Calculated properties

When Ti3RhCo2Ir6 (space group P2/m) is calculated with PET-OMat-S (machine-learned potential), the bulk modulus is 252 GPa.
When a neutral palladium antisite on the platinum site (Pd(Pt)) (7-fold site) in SrCa2Pt8Pd (space group C2/m) (supercell of 36 atoms) is calculated with PBEsol, the density of states within about 0.4 eV of the Fermi level is 0.607 states/eV per atom.
When a strontium substitutional on rubidium (Sr(Rb)) in RbNa2Au3Bi2 (space group R-3m) (1 of 4 replaced) is calculated with HSE06, the calculated gap between filled and empty levels is 0.000 eV.
When TiMo5Al2 (space group P-4m2) is calculated with r2SCAN+D3(BJ)-ATM, the density of states within about 0.4 eV of the Fermi level is 0.590 states/eV per atom.
When a neutral Sn vacancy (site 1 of 3) in HfSn3S4Se4 (space group P3m1) (36-atom cell) is calculated with revPBE0, the calculated widest gap near the Fermi level is 2.188 eV and the calculated gap between filled and empty levels is 2.188 eV.
We ran BEEF-vdW on Ga3N2P(100) surface (space group Imm2) (8.5 Å thick) and found that its calculated smallest direct gap is 1.659 eV.
We ran Stillinger-Weber (force field) on Zn5CdS5Se (space group P2) and found that its transverse speed of sound in a polycrystal is 2.766 km/s and its elastic Debye temperature is 332.7 K.
We ran HSE06 on an arsenic substitutional on oxygen (As(O)) (1-fold site) in a sheet of ZrW2O8 (zirconium tungstate) (1 of 24 replaced) and found that its lattice constant a is 5.900 Å, its height between the outermost atoms is 7.523 Å, its mean distance from the doped site to its nearest neighbour is 2.345 Å and its change in area per atom is -0.078 %.
When a neutral Na vacancy in post-perovskite NaZnF3 (space group Cmcm) (30-atom cell) is calculated with AM05+U, the largest spin moment on one atom is 0.064 μB.
We ran HISS on a neutral O vacancy (site 3 of 8) in HfTi2VO8 (space group Cm) (36-atom cell) and found that its calculated widest gap near the Fermi level is 3.128 eV, its calculated gap between filled and empty levels is 3.128 eV, its net spin moment of the cell is 5 μB and its largest spin moment on one atom is 1.551 μB.
We ran HSE12 on a (11-20) film of LaY4Al2 (about 8 Å thick (on the ordered crystal's own axes), with Ga for the outermost Al) and found that its work function is 3.41 eV.
When VSn2(101) surface (space group I4/mcm) (10.3 Å thick) is calculated with BEEF-vdW, the density of states within about 0.2 eV of the Fermi level is 0.770 states/eV per atom.
We ran PET-OMAD-S (machine-learned potential) on MgLaAgSi2 (space group I-4m2) and found that its elastic constant C44 is 44.75 GPa, its Poisson's ratio (Hill average) is 0.273, its longitudinal speed of sound in a polycrystal is 4.978 km/s, its transverse speed of sound in a polycrystal is 2.783 km/s and its elastic Debye temperature is 341.1 K.
We ran PET-OMAD-S (machine-learned potential) on anti-B-sesquioxide-type magnesium nitride(001) surface (10.6 Å thick) and found that its surface energy is 2.29 J/m2.
We ran HSE06 on Sc3Ru3BP2(10-10) surface (space group P-62m) (22.6 Å thick) (remark: doubtful: it includes the strain energy of another functional's geometry) and found that its surface energy is 2.30 J/m2.
When Sc4GeTe4 (space group C2/m) is calculated with r2SCAN, the density of states within about 0.4 eV of the Fermi level is 0.123 states/eV per atom.